Simulation summary

Crystal & Symmetry & Case & Theory & Remark & Result & measured \\
\hline
VWCAs & R3m & - & PET-OMAD-S (machine-learned potential) & - & arithmetic mean of the Voigt and Reuss shear moduli 69.60 GPa; polycrystalline Young's modulus (Hill) 187.9 GPa; elastic stiffness c11 305.3 GPa; elastic stiffness c12 133.4 GPa; elastic stiffness c13 165.4 GPa; elastic stiffness c33 345.6 GPa & - \\
Al4As3Sb & Pmm2 & - & r²SCAN & - & arithmetic mean of the Voigt and Reuss shear moduli 41.47 GPa; polycrystalline Young's modulus (Hill) 103.9 GPa; Poisson's ratio from the Hill-averaged bulk and shear moduli 0.253; theoretical Vickers hardness (Hv, empirical model) 6.262 GPa; vL (polycrystal) 5.697 km/s & - \\
CaTi2GeO6 & Fm-3m & - & SevenNet-l3i5 (machine-learned potential) & - & arithmetic mean of the Voigt and Reuss shear moduli 95.61 GPa; polycrystalline Young's modulus (Hill) 245.7 GPa; elastic stiffness c11 346.2 GPa; elastic stiffness c12 112.7 GPa; elastic stiffness c44 83.63 GPa & - \\
BaCaNb2O6 & P4/mmm & - & MACE-MPA-0 (machine-learned potential) & - & arithmetic mean of the Voigt and Reuss shear moduli 63.39 GPa; polycrystalline Young's modulus (Hill) 169.1 GPa; elastic stiffness c11 321.0 GPa; elastic stiffness c12 102.2 GPa; elastic stiffness c13 90.31 GPa; elastic stiffness c33 321.2 GPa & - \\
HgZnSe2 & P3m1 & - & PET-OMat-S (machine-learned potential) & - & arithmetic mean of the Voigt and Reuss shear moduli 19.15 GPa; polycrystalline Young's modulus (Hill) 50.66 GPa; elastic stiffness c11 71.27 GPa; elastic stiffness c12 36.11 GPa; elastic stiffness c13 31.27 GPa; elastic stiffness c33 90.39 GPa & - \\
Hf2NbMoN4 & P-6m2 & - & PET-OMAD-S (machine-learned potential) & - & arithmetic mean of the Voigt and Reuss shear moduli 131.2 GPa; polycrystalline Young's modulus (Hill) 339.6 GPa; elastic stiffness c11 452.0 GPa; elastic stiffness c12 179.6 GPa; elastic stiffness c13 188.5 GPa; elastic stiffness c33 457.0 GPa & - \\
Ba2TiRuO6 & P4/mmm & - & MACE-MPA-0 (machine-learned potential) & - & arithmetic mean of the Voigt and Reuss shear moduli 79.53 GPa; polycrystalline Young's modulus (Hill) 205.1 GPa; elastic stiffness c11 249.5 GPa; elastic stiffness c12 121.3 GPa; elastic stiffness c13 120.0 GPa; elastic stiffness c33 241.9 GPa & - \\
Hg2Zn5S6Te & R3m & - & DFT-LDA & - & arithmetic mean of the Voigt and Reuss shear moduli 21.68 GPa; polycrystalline Young's modulus (Hill) 59.18 GPa; elastic stiffness c11 102.5 GPa; elastic stiffness c12 55.43 GPa; elastic stiffness c13 53.44 GPa; elastic stiffness c33 131.9 GPa & - \\
NbCoAl2 & I-4m2 & - & MACE-MPA-0 (machine-learned potential) & - & arithmetic mean of the Voigt and Reuss shear moduli 30.71 GPa; polycrystalline Young's modulus (Hill) 86.05 GPa; elastic stiffness c11 182.7 GPa; elastic stiffness c12 179.3 GPa; elastic stiffness c13 113.7 GPa; elastic stiffness c33 159.0 GPa & - \\
TiWAl6 & C2/m & - & EAM (force field) & doubtful: it relaxed to a cell whose proportions differ from the given one's by over 8% & arithmetic mean of the Voigt and Reuss shear moduli 25.55 GPa; polycrystalline Young's modulus (Hill) 69.38 GPa; Poisson's ratio from the Hill-averaged bulk and shear moduli 0.358; vL (polycrystal) 4.873 km/s; transverse elastic wave velocity in the polycrystal 2.294 km/s; elastic-constant Debye temperature TD 300.0 K & - \\
ScNiBi & F-43m & constrained to the YNiBi lattice & GGA-PBEsol & - & arithmetic mean of the Voigt and Reuss shear moduli 43.98 GPa; polycrystalline Young's modulus (Hill) 105.9 GPa; elastic stiffness c11 122.1 GPa; elastic stiffness c12 28.32 GPa; elastic stiffness c44 42.14 GPa & - \\
Ni6TaGeSi & P-6 & - & MACE-MPA-0 (machine-learned potential) & - & arithmetic mean of the Voigt and Reuss shear moduli 53.34 GPa; polycrystalline Young's modulus (Hill) 146.0 GPa; elastic stiffness c11 282.6 GPa; elastic stiffness c12 170.6 GPa; elastic stiffness c13 139.3 GPa; elastic stiffness c33 223.8 GPa & - \\
Cu2PI & R-3m & - & PET-OMat-S (machine-learned potential) & - & arithmetic mean of the Voigt and Reuss shear moduli 19.87 GPa; polycrystalline Young's modulus (Hill) 53.73 GPa; elastic stiffness c11 109.9 GPa; elastic stiffness c12 49.45 GPa; elastic stiffness c13 45.18 GPa; elastic stiffness c33 66.30 GPa & - \\
W5Mo3 & R32 & - & EAM (force field) & - & arithmetic mean of the Voigt and Reuss shear moduli 127.2 GPa; polycrystalline Young's modulus (Hill) 331.5 GPa; elastic stiffness c11 441.7 GPa; elastic stiffness c12 188.8 GPa; elastic stiffness c13 209.2 GPa; elastic stiffness c33 417.6 GPa & - \\
Rb4GaNbF12 & P-3m1 & - & PET-MAD-S 1.6 (machine-learned potential) & - & arithmetic mean of the Voigt and Reuss shear moduli 11.12 GPa; polycrystalline Young's modulus (Hill) 28.21 GPa; elastic stiffness c11 49.83 GPa; elastic stiffness c12 17.71 GPa; elastic stiffness c13 9.53 GPa; elastic stiffness c33 24.46 GPa & - \\
SnS2 & I-42d & - & PBE+D3 & - & arithmetic mean of the Voigt and Reuss shear moduli 11.56 GPa; polycrystalline Young's modulus (Hill) 28.97 GPa; total-energy difference E − E_Fd-3m 72.80 meV/atom & - \\
Ir2PtRuSi4 & Pm & - & SevenNet-l3i5 (machine-learned potential) & - & arithmetic mean of the Voigt and Reuss shear moduli 57.67 GPa; polycrystalline Young's modulus (Hill) 157.6 GPa & - \\
Ni3Au2Ag3Sn4 & P2/m & - & SevenNet-0 (machine-learned potential) & - & arithmetic mean of the Voigt and Reuss shear moduli 10.23 GPa; polycrystalline Young's modulus (Hill) 29.45 GPa; Poisson's ratio from the Hill-averaged bulk and shear moduli 0.439; vL (polycrystal) 2.993 km/s; transverse elastic wave velocity in the polycrystal 0.986 km/s; elastic-constant Debye temperature TD 127.5 K & - \\
BC8 Ge & - & - & Tersoff (force field) & - & arithmetic mean of the Voigt and Reuss shear moduli 37.67 GPa; polycrystalline Young's modulus (Hill) 96.28 GPa; energy relative to the lonsdaleite phase 262.9 meV/atom; Poisson's ratio from the Hill-averaged bulk and shear moduli 0.278; theoretical Vickers hardness (Hv, empirical model) 5.689 GPa; vL (polycrystal) 4.615 km/s & Ge (Fd-3m): shear modulus 54.5 GPa (isotropic aggregate from single-crystal elastic data), Young's modulus 130.3 GPa (298 K, quasi-isotropic), longitudinal speed of sound 5400 m/s (low frequency); Ge (diamond cubic, Fd-3m): Poisson's ratio 0.278 (125 to 375 K); Ge (diamond, Fd-3m): Knoop hardness 800 kgf/mm² (298 K) \\
InGaP2 & P3m1 & constrained to the InGaAs2 lattice & PET-OMat-S (machine-learned potential) & - & arithmetic mean of the Voigt and Reuss shear moduli 33.07 GPa; polycrystalline Young's modulus (Hill) 74.29 GPa; elastic stiffness c11 78.58 GPa; elastic stiffness c12 14.27 GPa; elastic stiffness c13 3.91 GPa; elastic stiffness c33 94.60 GPa & - \\
BiSbSeTe2 & R3m & - & PET-MAD-S 1.6+D3(BJ) (machine-learned potential) & - & arithmetic mean of the Voigt and Reuss shear moduli 18.91 GPa; polycrystalline Young's modulus (Hill) 47.29 GPa; elastic stiffness c11 68.12 GPa; elastic stiffness c12 20.11 GPa; elastic stiffness c13 19.20 GPa; elastic stiffness c33 39.90 GPa & - \\
WTeO6 & P4/mmm & - & SevenNet-0 (machine-learned potential) & - & arithmetic mean of the Voigt and Reuss shear moduli 115.7 GPa; polycrystalline Young's modulus (Hill) 285.2 GPa; Poisson's ratio from the Hill-averaged bulk and shear moduli 0.232; vL (polycrystal) 7.436 km/s; transverse elastic wave velocity in the polycrystal 4.390 km/s; elastic-constant Debye temperature TD 599.6 K & - \\
Cu3Mn & Pmmm & - & MACE-MPA-0 (machine-learned potential) & not the ground state & arithmetic mean of the Voigt and Reuss shear moduli 46.29 GPa; polycrystalline Young's modulus (Hill) 123.7 GPa; Poisson's ratio from the Hill-averaged bulk and shear moduli 0.336; vL (polycrystal) 4.813 km/s; transverse elastic wave velocity in the polycrystal 2.393 km/s; elastic-constant Debye temperature TD 343.5 K & - \\
Ga3PNSb & Cm & - & MACE-MPA-0 (machine-learned potential) & - & arithmetic mean of the Voigt and Reuss shear moduli 29.75 GPa; polycrystalline Young's modulus (Hill) 76.43 GPa & - \\
Ga4PAs2Sb & P3m1 & - & PET-MAD-S 1.6 (machine-learned potential) & - & arithmetic mean of the Voigt and Reuss shear moduli 39.52 GPa; polycrystalline Young's modulus (Hill) 97.97 GPa; elastic stiffness c11 117.5 GPa; elastic stiffness c12 40.76 GPa; elastic stiffness c13 25.68 GPa; elastic stiffness c33 145.2 GPa & - \\
perovskite MgGeO3 & - & - & SevenNet-l3i5 (machine-learned potential) & - & arithmetic mean of the Voigt and Reuss shear moduli 105.8 GPa; polycrystalline Young's modulus (Hill) 266.7 GPa; Poisson's ratio from the Hill-averaged bulk and shear moduli 0.261; vL (polycrystal) 8.056 km/s; transverse elastic wave velocity in the polycrystal 4.580 km/s; elastic-constant Debye temperature TD 714.5 K & MgGeO3 (ilmenite structure, R-3): longitudinal speed of sound 7.97 km/s (polycrystal), transverse speed of sound 4.21 km/s (polycrystal) \\
InGaAs2 & P3m1 & - & PET-OMAD-S (machine-learned potential) & - & arithmetic mean of the Voigt and Reuss shear moduli 29.13 GPa; polycrystalline Young's modulus (Hill) 74.89 GPa; elastic stiffness c11 98.16 GPa; elastic stiffness c12 42.73 GPa; elastic stiffness c13 30.66 GPa; elastic stiffness c33 119.2 GPa & - \\
TaWMoAs3 & P3m1 & - & PET-OMAD-S (machine-learned potential) & - & arithmetic mean of the Voigt and Reuss shear moduli 98.56 GPa; polycrystalline Young's modulus (Hill) 252.1 GPa; elastic stiffness c11 255.9 GPa; elastic stiffness c12 110.7 GPa; elastic stiffness c13 167.8 GPa; elastic stiffness c33 375.9 GPa & - \\
Cd2WMoO8 & P2 & - & MACE-MPA-0 (machine-learned potential) & - & arithmetic mean of the Voigt and Reuss shear moduli 37.33 GPa; polycrystalline Young's modulus (Hill) 100.4 GPa; Poisson's ratio from the Hill-averaged bulk and shear moduli 0.345; vL (polycrystal) 4.891 km/s; transverse elastic wave velocity in the polycrystal 2.378 km/s; elastic-constant Debye temperature TD 336.1 K & - \\
Ga3P2As & P3m1 & constrained to the In3P2As lattice & PET-OMAD-S (machine-learned potential) & - & arithmetic mean of the Voigt and Reuss shear moduli 32.07 GPa; polycrystalline Young's modulus (Hill) 65.37 GPa; elastic stiffness c11 67.19 GPa; elastic stiffness c12 1.92 GPa; elastic stiffness c13 -1.08 GPa; elastic stiffness c33 70.09 GPa & - \\
Nb3Ti2Si3 & P6_3/mcm & - & PET-OMAD-S (machine-learned potential) & - & arithmetic mean of the Voigt and Reuss shear moduli 57.10 GPa; polycrystalline Young's modulus (Hill) 152.7 GPa; elastic stiffness c11 271.0 GPa; elastic stiffness c12 155.9 GPa; elastic stiffness c13 70.73 GPa; elastic stiffness c33 280.8 GPa & - \\
HgCdSTe & R3m & - & Stillinger-Weber (force field) & - & arithmetic mean of the Voigt and Reuss shear moduli 20.79 GPa; polycrystalline Young's modulus (Hill) 54.73 GPa; elastic stiffness c11 76.00 GPa; elastic stiffness c12 34.64 GPa; elastic stiffness c13 34.58 GPa; elastic stiffness c33 88.18 GPa & - \\